When orthorhombic Mg4NiRhPd2Sb4 [I222] is calculated with HISS, the calculated band gap is 0.00 eV.
We ran v2-sregTM on AlB2-type molybdenum diboride (-1% uniaxial strain along [1-100]) and found that its density of states within about 0.2 eV of the Fermi level is 0.498 states/eV per atom and its mean Fermi velocity is 6.438 10⁵ m/s.
When monoclinic WNi3 [P2_1/m] is calculated with DFT (PBEsol), the density of states within about 0.4 eV of the Fermi level is 0.686 states/eV per atom.
When triclinic Te2O3F2 [P-1] (+3.6% uniaxial strain along [100]) is calculated with r2SCAN+D3(BJ), the onset of strong absorption (10 per μm) is 4.175 eV, the reflectance at 589 nm is 13.08 %, the refractive index at 589 nm is 2.133, the extinction coefficient at 589 nm is 0.000, the refractive index at 193 nm is 2.058 and the extinction coefficient at 193 nm is 1.018.
We ran SCAN on LiYbCd [P-6m2] (remark: 4f levels left out) and found that its calculated band gap is 0.00 eV.
When monoclinic RuPd3Ge4 [Pm] (+3% biaxial strain in the (001) plane) is calculated with r2SCAN meta-GGA, the longest distance from Ru to its first shell of neighbours is 2.579 Å and the strain normal to the (001) plane is -2.865 %.
When tetragonal TaOF2 [P4/mmm] is calculated with HSE06 hybrid DFT, the density of states within about 0.2 eV of the Fermi level is 0.292 states/eV per atom and the mean Fermi velocity is 7.093 10⁵ m/s.
We ran MS-PBEl on Zr2GaC [P63/mmc] (remark: doubtful: it includes the strain energy of another functional's geometry) and found that its formation energy is -0.81 eV per atom.
We ran vdW-DF-cx on cubic CoSn [Pm-3m] (on the lattice of CoAl) and found that its bulk modulus is 494 GPa.
When cubic NbPt2Al [Fm-3m] is calculated with r2SCAN meta-GGA, the density of states within about 0.2 eV of the Fermi level is 0.698 states/eV per atom and the mean Fermi velocity is 4.808 10⁵ m/s.
We ran SevenNet-l3i5 (machine-learned potential) on trigonal ordered TiW0.5Mo0.5Co4 [P3m1] and found that its bulk modulus is 256 GPa.
When Zn2Cd2S2SeTe [Aem2] is calculated with GAM, the electron effective mass is 0.11 electron masses.
When tetragonal ordered MnSe0.2Te0.8 [I-4m2] (spins alternating (100) planes) is calculated with r2SCAN meta-GGA, the volume is 30.0 Å³ per atom.
When V6CSe2 [C2/m] is calculated with DFT (PBEsol), the density of states within about 0.2 eV of the Fermi level is 0.821 states/eV per atom.
We ran DFT (PBEsol) on CsLiZrF6 [P-31c] and found that its hole mass (harmonic mean over directions) is 2.014 m_e and its energy relative to the P312 order is -0.135 meV/atom.
We ran HSEsol on K4Cd4As2BiSb [I4mm] (-2.4% biaxial strain in the (110) plane) and found that its calculated band gap is 0.47 eV.
We ran r2SCAN meta-GGA on Cu3AsS4 [Pc] and found that its density is 4.515 g/cm³, its mean distance to the nearest neighbour is 2.250 Å, its lattice constant a is 6.323 Å, its lattice constant b is 7.162 Å, its lattice constant c is 6.902 Å and its β of the conventional cell is 112.0 °. Experiment gives Cu3AsS4 (orthorhombic, Pmn21) a density of 4.37 g/cm³ (experimental).
We ran HSE06 hybrid DFT on rhombohedral Pb7Se3Te4 [R-3m] (-1.6% uniaxial strain along [0001]) and found that its calculated smallest direct gap is 1.008 eV.
When rhombohedral Fe3PtSi4 [R3] is calculated with PET-OMat-S (machine-learned potential), the elastic constant C44 is 81.22 GPa, the Poisson's ratio (Hill average) is 0.296, the longitudinal speed of sound in a polycrystal is 6.070 km/s, the transverse speed of sound in a polycrystal is 3.268 km/s and the elastic Debye temperature is 476.3 K.
We ran PET-OMat-S (machine-learned potential) on tetragonal Na2MnSnSe4 [I-4] (+2.4% uniaxial strain along [001], other dimensions held) (remark: doubtful: it relaxed to a cell whose proportions differ from the given one's by over 8%) and found that its energy relative to the unstrained cell is 1.120 meV/atom and its uniaxial stress, positive in tension is 0.476 GPa.
We ran rev-vdW-DF2 on monoclinic ordered Bi2S0.5Te2.5 [Cm] (+0.75% shear strain between [010] and [001]) and found that its hole mass (harmonic mean over directions) is 0.122 m_e, its energy relative to the unstrained cell is 0.147 meV/atom and its shear stress is 0.186 GPa.
When tetragonal Cu2Al3 [I4/mmm] is calculated with DFT (PBEsol), the density of states within about 0.2 eV of the Fermi level is 0.343 states/eV per atom.
We ran HSE06 hybrid DFT on Pb5S2Se2Te [C2/m] (-0.75% uniaxial strain along [010]) and found that its longest distance from S to its first shell of neighbours is 3.108 Å and its mean transverse strain is 0.057 %.
When tetragonal NbPt2Co [P4/mmm] is calculated with DFT (PBEsol), the density is 15.85 g/cm³, the mean distance to the nearest neighbour is 2.696 Å, the lattice constant a is 3.813 Å, the lattice constant c is 3.905 Å and the mean distance from the Pt site to its 12 nearest neighbours is 2.718 Å.